intermetallic SrPdPb3 in No. 42
functional: HSE06 hybrid DFT
volume: 29.2 Å^3/atom

intermetallic Fe5CoPt2 in No. 139, neutral Fe-on-Pt antisite, 32-atom cell, chemical potentials of the pure elements
functional: DFT (PBEsol)
defect formation energy: 1.02 eV

titanium trisulphide, neutral S-on-Ti antisite in a sheet, 32-atom host supercell
functional: rev-vdW-DF2
remark: doubtful
valence band maximum below the vacuum level: 5.27 eV

intermetallic Ag3Cu2Al5 in No. 8, Zn incorporated on the Al sublattice (next to 1 Ag, 6 Al and 5 Cu), 1-in-15 replacement
functional: HSE06 hybrid DFT
density of states within about 0.4 eV of the Fermi energy: 0.205 states/eV per atom

intermetallic BaSr3Pd in No. 221
functional: HSE06 hybrid DFT
density of states within about 0.4 eV of the Fermi energy: 0.698 states/eV per atom

scandium sesquitelluride in No. 167
functional: PET-OMat-S (machine-learned potential)
G_VRH: 22.21 GPa
VRH-averaged elastic modulus E: 57.82 GPa
stiffness matrix element C11: 72.33 GPa
stiffness matrix element C12: 32.17 GPa
stiffness matrix element C13: 37.82 GPa
stiffness matrix element C33: 77.84 GPa

W3NbS3Se5 in No. 6, neutral S vacancy defect (site 2 of 3), 24-atom cell, chemical potentials of the pure elements
functional: MS-PBEl
remark: doubtful: it includes the strain energy of another functional's geometry
defect formation energy: 3.26 eV

BaWN3 in C2/m, (001) surface, 12.4 Å film
functional: HSE06 hybrid DFT
theoretical Eg (direct): 2.274 eV

Sn3Ge5 (tin germanide) in No. 25, neutral Ge vacancy defect (site 3 of 3), 32-atom host supercell
functional: r2SCAN meta-GGA
density of states within about 0.4 eV of the Fermi energy: 0.200 states/eV per atom

intermetallic Pt2Al3, (11-20) slab, ~8 Å thick
functional: r2SCAN meta-GGA
density of states within about 0.2 eV of the Fermi energy: 0.260 states/eV per atom

orthorhombic perovskite CrCaO3 (001), 5.2 Å thick
functional: MACE-MPA-0 (machine-learned potential)
remark: not the ground state
γ_surf: 0.79 J/m2

Cs2NiBr5 (cesium nickel bromide) in No. 107, (100) surface, 18.8 Å thick
functional: HSE06 hybrid DFT
CBM depth below vacuum: 5.82 eV

intermetallic Y2HfGa2, (100) slab, slab thickness of about 14 Å, indexed in the ordered cell, Ga atoms nearest the surface replaced with Pb
functional: HSE03
E_vac − EF: 3.48 eV

PbBi2S4 (lead bismuth sulfide) in No. 166
functional: rVV10
theoretical band gap: 0.62 eV

titanium disilicide in No. 153, Mo incorporated on the Si sublattice, 1-in-18 replacement
functional: r2SCAN meta-GGA
lattice constant a: 4.719 angstrom
unit cell dimension c: 6.598 angstrom
⟨d⟩ from the doped site to its 10 NNs: 2.695 angstrom
change in average atomic volume: 1.069 %

intermetallic Ta2Co3Ru in No. 166
functional: OFR2
density of states within about 0.4 eV of the Fermi energy: 1.320 states/eV per atom
degree of spin polarisation around EF: -11.34 %
largest local magnetic moment (spin contribution): 0.581 μ_B